Computed values

* gas-phase reaction GeH3(OEt) → GeH2 + EtOH: PBE0-D3(BJ) (remark: not checked against measurements) reaction enthalpy at 298 K 174.2 kJ/mol, molar reaction entropy Δ_rS_m at 298 K and 1 bar 155 J/(mol K)
* gas-phase reaction SnH3Et → SnH4 + C2H4: r2SCAN-D4//PBE0-D3(BJ) (remark: not checked against measurements) reaction enthalpy at 298 K 108.3 kJ/mol